| crystal | symmetry | case | method | single-atom (Einstein) wavenumber (stiffest axis, with all other atoms held) [cm-1] | single-atom (Einstein) wavenumber (middle axis, with all other atoms held) [cm-1] | single-atom (Einstein) wavenumber (softest axis, with all other atoms held) [cm-1] |
|---|---|---|---|---|---|---|
| 4H-SiC | P63mc | (F_i–Al_Si) defect complex, 4H polytype, charge 0, Cs symmetry, atom: the defect's Al, with 1 F, 4 C and 3 Si as neighbours | DFT (r2SCAN) | 503 | 495 | 440 |